[LAK on r2SCAN geometries] amorphous InGaZnO₄, Zn atom (with a share of the trapped electrons; neighbours O at 2.02, 2.04 and 2.13 Å; nearest metal In at 2.61 Å; 1.7 Å from the defect) at an O vacancy holding one H (charge -1; as H on metal; the missing O was bonded to 3 In and 1 Zn; nearest metals Zn at 1.7 Å, In at 2.0 Å, In at 2.3 Å, In at 2.3 Å and Zn at 3.0 Å) (remark: such values missed their lab check; a learned potential made the glass; it may ionize in a larger cell; metals trap two of the electrons, and in HSE06 such forms are almost never as stable as charge +1; the sign means little, as η is near 1): C_Q(⁶⁷Zn) = -19.5 MHz, η (EFG) = 0.95
[RPBE//rev-vdW-DF2] Ru(PF₃)₅(g) + 15 CH₃CH₂OH(g) → Ru(s) + 15 CH₃CHO(g) + 5 PH₃(g) + 15 HF(g) (remark: this method missed its lab check, putting depositions too far uphill): electronic energy change of the reaction, ΔE = 18.27 eV, Gibbs reaction energy at 200 °C, all gases at 1 bar each = 1.19 eV, Gibbs reaction energy at 300 °C, all gases at 1 bar each = -1.74 eV, Gibbs reaction energy at 400 °C, all gases at 1 bar each = -4.67 eV
[transition-state theory on HSE06-D3(BJ)//r2SCAN+rVV10] amorphous SiO₂ surface with an OH density of 4.1 nm⁻², reaction O-[C4H12NSi]* + MoCl5 → O-MoCl4* + [C4H12NSi]Cl at a full inhibitor layer of bis(dimethylamino)dimethylsilane (bound by SiMe2(NMe2)2 + H* → SiC4H12N* + C2H7N; 2.1 per nm²), 1.45 nm² supercell, gas pressure 10 Pa (remark: not checked against measurements; its electronic state is in doubt; one patch of a glass that a learned potential made; the slab has a lower form; with estimated vibrations): log10 of the net rate per site in s⁻¹ at 250 °C, ignoring competing reactions = -18.2, log10 of the net rate per site in s⁻¹ at 400 °C, ignoring competing reactions = -14.4, log10 of the net rate per site in s⁻¹ at 550 °C, ignoring competing reactions = -12.0
[rev-vdW-DF2//r2SCAN+rVV10] amorphous HfO₂ surface with an OH density of 6.7 nm⁻², inhibitor layer of pinacolborane (bound by HBpin + H* → BC6H12O2* + H2), slab cell with a surface area of 1.19 nm² (remark: r2SCAN+rVV10 missed its lab check on layers' densities and losses; one patch of a glass that a learned potential made; sensitive to the site): reaction energy per additional molecule on increasing the coverage from 0 to 0.8 nm⁻² = -1.65 eV, reaction energy per additional molecule on increasing the coverage from 0.8 to 1.7 nm⁻² = -1.50 eV, reaction energy per additional molecule on increasing the coverage from 1.7 to 2.5 nm⁻² = -1.38 eV
[r2SCAN with HSE06 band edges] Si₂CN₄ (silicon carbodiimide nitride) (Aea2, orthorhombic), antimony substitutional on silicon (Sb_{Si}), using elemental reference phases for the atomic chemical potentials (remark: not converged with the cell's size; not checked against measurements): midgap formation energy = 4.84 eV, favoured charge state with the Fermi energy at the middle of the band gap = -1 e
[HSE06 hybrid DFT] 4H-silicon carbide (P6₃mc, hexagonal), arsenic–oxygen complex (As_{Si}–O_{C}), charge-state-specific ground-state geometry (remark: the pair may not be bound; not checked against measurements): relaxation volume of the defect with charge +3, electron chemical potential at the VBM = 1.7 Å3, charge-state +3 relaxation volume, Fermi level pinned to the conduction band edge = 2.8 Å3, strain derivative of the defect formation energy, dE_f/dε, for biaxial tension in the (001) plane, q = +3, EF at the VBM = -112 meV/%, strain derivative of the defect formation energy under uniaxial tension along [100], charge state +3, Fermi level at the VBM = -44 meV/%
[scalar-relativistic r2SCAN] an isolated pair of neutral Mg and Lu atoms, lowest electronic state found, spin-unrestricted: mean-square total spin ⟨S²⟩ at a distance of 1.2 Å = 3.80, mean-square total spin ⟨S²⟩ at a distance of 1.3 Å = 3.82, mean-square total spin ⟨S²⟩ at a distance of 1.4 Å = 3.78, mean-square total spin ⟨S²⟩ at a distance of 1.5 Å = 3.78, mean-square total spin ⟨S²⟩ at a distance of 1.6 Å = 3.79, mean-square total spin ⟨S²⟩ at a distance of 1.8 Å = 3.78
[rev-vdW-DF2] otherwise H-passivated Si(001)-(2×1) surface, band of the symmetric Si-H stretch of SiH2 bonded to Ge and Si (one mode per cell) at the reacting site after the step Si2H6(g) → Si2H5* + H* (at the two atoms of one dimer (bare Si and bare Ge)), A_cell = 2.4 nm² (remark: not checked against measurements; the product may have lower forms): absolute IR intensity A per cell (E-field perpendicular to the surface) = 3.5 km/mol
[r2SCAN+rVV10] Ir(111) slab with a p(2×2) array of O adatoms in threefold fcc positions (¼ monolayer), C atom (bonded to H and 2 C, and to Ir of the surface) of intact adsorbed MgCp2, θ = 0.98 nm⁻² (remark: partly dissociated, with a bond stretched by over 18%): internuclear distance of the carbon-hydrogen bond = 1.10 Å, lower end of the C–C bond-length range = 1.47 Å, max. C-C bond distance = 1.48 Å, adsorbate–surface C–Ir bond length = 2.18 Å, height above the topmost non-hydrogen atom of the adsorbate-free surface = 1.1 Å
[ωB97M(2) with measured sublimation enthalpies and rev-vdW-DF2's formation energy of the solid] reaction Ni(dmap)2(g) + 4 SiH2I2(g) → NiSi2(s) + 2 CH3N(CH3)CH2C(CH3)O(g) + 2 SiI4(g) + 5 H2(g), dmap: 1-dimethylamino-2-propoxide (remark: the same calculation in ωB97M-V missed its lab check): enthalpy of reaction at 298 K = 0.26 eV
[HSE06-D3(BJ)//r2SCAN+rVV10] amorphous Si₃N₄ surface with 4.3 NH₂ nm⁻² and 4.3 NH nm⁻², reaction [C5H7O2]* + Ru(dmpd)2 → dmpd* + [C5H7O2]Ru(dmpd) (Ru(dmpd)2 = bis(2,4-dimethylpentadienyl)ruthenium) at a full inhibitor layer of acetylacetone (enol) (bound by Hacac + NH2* → C5H7O2* + NH3; 3.4 per nm²), less one molecule per cell,, slab cell with a surface area of 1.16 nm² (remark: not checked against measurements; from a constrained structure, not a true saddle; its edge-sharing tetrahedra may be unusually reactive; one patch of a glass that a learned potential made; the slab has a lower form): saddle-point energy relative to the isolated reactants = 6.70 eV, activation energy Ea referenced to the adsorbed state = 7.51 eV
[B2GP-PLYP-D3(BJ)//ωB97X-D3(BJ)] the gas-phase dissociative electron attachment e⁻ + BH2Br → BHBr + H⁻ (remark: not checked against measurements): thermodynamic threshold energy at 0 K = 3.85 eV